First-principles data

compound, symmetry, method, min. optical phonon freq. at Γ (imag. as negative) [cm⁻¹]
LuAu2, P6/mmm, hybrid DFT (HSE06), 49.53
Cu4CrTe3Se, Cm, MACE-MPA-0 (machine-learned potential), 55.60
Ag7Pt2, I4/mmm, PET-OMat-S (machine-learned potential), 29.97
Bi2GaS4I, C2/m, PET-MAD-S 1.6 (machine-learned potential), -65.30
Mo3Ga4, Immm, PET-OMat-S (machine-learned potential), -84.00
Ag2HgGeS4, I-42m, PET-OMAD-S+D3(BJ) (machine-learned potential), 22.08
Co4Al3Ge, Pmmm, PET-OMat-S (machine-learned potential), 116.9
MnFe2MgN, P4/mmm, DFT (PBEsol), 169.2